Q: What does B2GP-PLYP-D3(BJ)//ωB97X-D3(BJ) give for the MoF2(NH2) + F channel of gas-phase MoF3(NH2) dissociation (remark: not checked against measurements)?
A: The D_0 is 4.57 eV.

Q: What does LAK on r²SCAN geometries give for an O atom (bonded to 2 In and 1 Ga at 1.84 to 2.11 Å) in non-crystalline In–Ga–Zn oxide with [In]:[Ga]:[Zn] = 3:1:1 (undefected host, quenched structure no. 3) (remark: such values missed their lab check; a learned potential made the glass)?
A: The ¹⁷O quadrupole coupling constant (C_Q) is 4.12 MHz.

Task: estimate the PBEsol on rescaled r²SCAN geometries result for H trapped at a vacancy of Al in Ni2Al3 (P-3m1) (the lowest of the inequivalent Al sites, H next to 1 Ni) (remark: not checked against measurements; includes the vacancy's move to another kind of site).
Answer: vacancy trapping energy of interstitial hydrogen neglecting zero-point energy (positive when trapping is favorable) 0.79 eV and trapping energy of interstitial hydrogen at the vacancy (positive if trapping is favourable, including r2SCAN zero-point energy) 0.83 eV

Q: What does ωB97M-V//ωB97X-D3(BJ) give for gaseous Mg(allyl) (name: (allyl)magnesium)?
A: The Mg 3s AO contribution to the excess-electron MO (optimized anion) is 88 %, the C 2p AO contribution to the excess-electron MO (optimized anion) is 5 %, the portion of the geometry-optimised anion's extra-electron orbital falling outside the shells occupied in the free atoms is 6 % and the RMS radius of the excess-electron orbital in the relaxed anion is 2.3 Å.

Q: What does LAK on r²SCAN geometries give for an O atom (bonded to 1 In and 2 Ga; 3.87 Å from the defect) at interstitial H (charge -1; as H on metal; nearest metals Ga at 1.7 Å, Zn at 1.8 Å, Zn at 2.7 Å, Ga at 3.0 Å and Ga at 3.1 Å) in non-crystalline In–Ga–Zn oxide with [In]:[Ga]:[Zn] = 2:2:1 (remark: such values missed their lab check; a learned potential made the glass; usually not the lowest form at this charge)?
A: The ¹⁷O quadrupole coupling constant (C_Q) is 5.46 MHz.

Task: estimate the transition-state theory on r²SCAN+rVV10 result for the reaction O-H* + SiMe2Cl2 → O-SiMe2Cl* + HCl (SiMe2Cl2 = dichlorodimethylsilane) on methylated a-SiO2 representing SiOCH, with surface densities of 2.8 nm⁻² for Si-CH3 and 1.4 nm⁻² for OH (cell footprint 1.45 nm², gas pressure set to 10 Pa) (remark: this method missed its lab check on sticking probabilities; one patch of a glass that a learned potential made; the slab may have a lower form).
Answer: Arrhenius activation energy of the reaction from the adsorbed state at 250 °C 1.11 eV, log10 of the pre-exponential factor for the reaction from the adsorbed state in s⁻¹ at 250 °C 11.6, log10 of the surface reaction rate constant relative to the adsorbed state, k in s⁻¹, T = 250 °C 0.9, log10 of the backward rate constant (s⁻¹) at 250 °C -1.1 and log10 of the reaction probability at 250 °C -10.8

Q: What does rev-vdW-DF2 give for O adlayer on the Ir(111) surface (slab cell with a surface area of 1.03 nm²)?
A: The work function at a coverage of 1.0 per nm² is 5.81 eV, the layer-averaged Bader charge of the adsorbates at a surface density of 1.0 nm⁻² is -0.77 e, the work function at a coverage of 3.9 per nm² is 6.01 eV, the layer-averaged Bader charge of the adsorbates at a surface density of 3.9 nm⁻² is -0.76 e, the work function at a coverage of 5.8 per nm² is 6.13 eV and the layer-averaged Bader charge of the adsorbates at a surface density of 5.8 nm⁻² is -0.75 e.

Task: estimate the harmonic transition-state theory on optB88-vdW//rev-vdW-DF2 result for the elementary step NH2N* + * → NHN* + H* on W(110) (remark: the same calculation in rev-vdW-DF2 missed its lab check on barriers).
Answer: lg(k_fwd/s⁻¹) at 200 °C 2.8, lg(k_fwd/s⁻¹) at 300 °C 4.6, lg(k_fwd/s⁻¹) at 400 °C 5.9 and log10 of the backward rate constant in site⁻¹ s⁻¹ at 300 °C and unit coverages -2.2

Task: estimate the r²SCAN-D4//ωB97X-D3(BJ) result for the gas-phase dissociative ionization e⁻ + ZrMeCl → ZrCl + CH3⁺ + 2 e⁻ (remark: not checked against measurements; a ground state's spin is unsure).
Answer: 0 K thermochemical threshold energy 13.04 eV

Q: What does LAK on r²SCAN geometries give for an O atom (bonded to 1 In, 1 Ga and 1 Zn at 1.79 to 2.16 Å) in low-density amorphous InGaZnO4 (5.53 g/cm³) (undefected host, quenched structure no. 6) (remark: such values missed their lab check; a learned potential made the glass)?
A: The ¹⁷O quadrupole coupling constant (C_Q) is -5.04 MHz.

Task: estimate the HSE06 on r²SCAN+rVV10 geometries result for an m-HfO2 (-111) slab in vacuum (P21/c, 2 cation layers) (H2O coverage of 4 per 44 Å² on each side) (remark: the same calculation in r2SCAN+rVV10 missed its lab check).
Answer: surface energy γ (mean of both faces, relative to the crystal and free H2O at 0 K) -0.3 J m-2 and [E(slab + n H2O) − E(bare slab) − n E(H2O)]/n -0.953 eV

Task: estimate the PBEsol ΔSCF on r²SCAN+rVV10 geometries result for a surface Al atom (bonded to 3 N, and to O of the adsorbate; level with the adsorbate-free surface's top heavy atom) beside intact adsorbed MoO2Cl2 on bare AlN(10-10) (coverage 1.08 per nm²) (remark: its lab check passed, but had no case like this; partly dissociated, with a bond stretched by over 18%; at best metastable, as a reacted form is lower).
Answer: Al 2p3/2 binding energy shift relative to the substrate peak 0.30 eV

Q: What does ωB97M-V/SMD//B3LYP-D4 give for the aqueous cleavage of the Si-O bond of Si(OH)2F-OSi(OH)3 (a cluster model of SiO2) by F⁻ with NH4⁺ (3 further explicit waters, etchant at 1 mol/L, its parts already together, associative path) (remark: this method missed its lab check)?
A: The relative electronic energy of the pre-reactive complex (separated reactants set to zero) is -88.6 kJ/mol, the electronic energy of the first transition state (Si-F bond formation) relative to the separated reactants is -68.3 kJ/mol, the ΔEel(separated reactants → intermediate adduct) is -96.2 kJ/mol, the ΔE_elec of the Si–O bond-breaking transition state TS2 vs. separated reactants is -27.9 kJ/mol and the electronic energy of the post-reaction complex with respect to the separated reactants is -57.7 kJ/mol.

Task: estimate the PBEsol result for wurtzite GaN with 16.7% La on the cation sublattice ((0001) epitaxial film, +2% biaxial strain, alloy modeled by one Ga40La8N48 SQS) (remark: not checked against measurements).
Answer: electromechanical coupling coefficient k_t² 4.1 %

Q: What does harmonic transition-state theory on optB88-vdW//rev-vdW-DF2 give for decomposition of adsorbed CH3OH to adsorbed CH3 and adsorbed OH on Co/Si-terminated CoSi(100) (remark: the same calculation in rev-vdW-DF2 missed its lab check on barriers)?
A: The lg(k_fwd/s⁻¹) at 200 °C is 0.2, the lg(k_fwd/s⁻¹) at 300 °C is 2.6, the lg(k_fwd/s⁻¹) at 400 °C is 4.3, the log10 of the backward rate constant in site⁻¹ s⁻¹ at 300 °C and unit coverages is -6.3 and the log10 of the reactive sticking coefficient at 300 °C is -6.7.

Task: estimate the PBE0-D3(BJ)//ωB97X-D3(BJ) result for the ionizing collision of an electron with a free AsF5 molecule producing AsF4 + F⁺ + 2e (remark: not checked against measurements).
Answer: 0 K thermochemical threshold energy 21.51 eV

Q: What does r²SCAN ΔSCF on r²SCAN+rVV10 geometries give for a Cl atom (in C3H7Cl2Si; bonded to Si) of reacted Si(nPr)Cl3 (split into C3H7Cl2Si (on Cu) and Cl (on Cu)) on uncovered (111) face of copper (adsorption density 1.14 nm⁻²) (remark: its lab check passed, but had no case like this; other products may be lower)?
A: The Cl 2p3/2 binding energy (referenced to the Fermi level, calibrated to one measured line) is 198.95 eV.

Task: estimate the LC-ωPBE-D3(BJ)/SMD//B3LYP-D4 with no outer waters result for the aqueous-phase ligand substitution step [Co(H2O)6]²⁺ + N2H4 ⇄ [Co(N2H4)(H2O)5]²⁺ + H2O (ligand, in any protonation state: hydrazine) (remark: the same calculation in ωB97M-V/SMD missed its lab check; the method's mean absolute error on like measurements is 8.8 log units).
Answer: lg K for complex formation at 25 °C 5.4

Q: What does TASK on r²SCAN+rVV10 geometries give for 2H-MoSe2 (P63/mmc) doped on the Mo site to V/(V + Mo) = 12.5% (2.0×10²¹ cm⁻³) (neutral dopants periodically arranged in the layered bulk, cell fixed to the undoped r2SCAN+rVV10 one, spin-orbit interaction omitted) (remark: not checked against measurements)?
A: The energy of the VBM above the Fermi level for the undoped host at the same hole concentration, assuming rigid bands is 0.478 eV and the electronic density of states at EF from the undoped band structure, held rigid with the same number of valence band holes is 1.4e+22 per eV per cm³.

Task: estimate the HSEsol result for a complex of Cl on the O site and a H interstitial in Cu2O (Pn-3m, cubic) (most stable configuration of each charge state) (remark: not checked against measurements).
Answer: relaxation volume in charge state -1 with the Fermi level at the valence band maximum -1.5 Å³ and trace of the relaxation volume tensor for q = -1, EF at the CBM -5.2 Å³

Q: What does r²SCAN with semicore states give for a Ga atom (bonded to 5 O at 1.90 to 1.97 Å) (the higher in coupling of 2 such) in amorphous Ga2O3 (undefected host, quenched structure no. 2) (remark: such values missed their lab check; a learned potential made the glass)?
A: The ⁷¹Ga QCC (C_Q) is 18.4 MHz.

Q: What does a mean-field microkinetic model on rev-vdW-DF2 (worse than guessing on published processes) give for the Pt(CH2CHCH2)2–purge–SiH4–purge–H2–purge sequence for thermal ALD of PtSi on the Si-terminated PtSi(011) substrate (lattice constants b < a < c) (doses: 10 Pa for 2 s then 100 Pa for 10 s then 100 Pa for 10 s, with 5 s purges) (remark: this model missed its lab check; growth from the precursor alone may be false; the model has no sink for the precursor's carbon, so any that stays limits growth; saturation is unsure, as dense layers rebuild the surface; self-limited growth)?
A: The net growth per cycle (GPC) of Pt at 400 °C is 4.2 atoms/nm² and the net growth per cycle (GPC) of Si at 400 °C is 4.2 atoms/nm².

Q: What does harmonic transition-state theory on r²SCAN+rVV10//rev-vdW-DF2 give for HCN* dissociation into CN* and H* on the Si-terminated C49-TiSi2(021) surface (a < c < b) (remark: the same calculation in rev-vdW-DF2 missed its lab check on barriers)?
A: The lg(k_fwd/s⁻¹) at 200 °C is 3.6, the lg(k_fwd/s⁻¹) at 300 °C is 5.3, the lg(k_fwd/s⁻¹) at 400 °C is 6.5, the log10 of the backward rate constant in site⁻¹ s⁻¹ at 300 °C and unit coverages is 7.0 and the log10 of the reactive sticking coefficient at 300 °C is 0.0.

Q: What does ωB97X-D3(BJ) give for gaseous BiBr3 (name: bismuth tribromide)?
A: The harmonic vibrational frequency of mode 1 of 6 (ascending order) is 70 cm-1, the harmonic vibrational frequency of mode 2 of 6 (ascending order) is 70 cm-1, the harmonic vibrational frequency of mode 3 of 6 (ascending order) is 86 cm-1, the harmonic vibrational frequency of mode 4 of 6 (ascending order) is 239 cm-1, the harmonic vibrational frequency of mode 5 of 6 (ascending order) is 239 cm-1 and the harmonic vibrational frequency of mode 6 of 6 (ascending order) is 250 cm-1.